Compound; System; Method; Remark; Isotropic elastic dipole in charge state +1 with the Fermi level at the VBM (positive for lattice expansion) [eV]
GaP (gallium phosphide); Hf_Ga, lowest-energy configuration for each charge state; DD-r2SCAN; not checked against measurements; 7.3